am-InGaZnO₄, O atom (bonded to 3 In; 3.15 Å from the defect) at interstitial H (charge -1; as H on metal; nearest metals Zn at 1.7 Å, Zn at 1.7 Å, Ga at 2.2 Å, In at 2.8 Å and In at 3.0 Å); r2SCAN (remark: such values missed their lab check; a learned potential made the glass; usually not the lowest form at this charge); oxygen-17 quadrupolar coupling C_Q: 2.89 MHz; quadrupole asymmetry parameter η: 0.63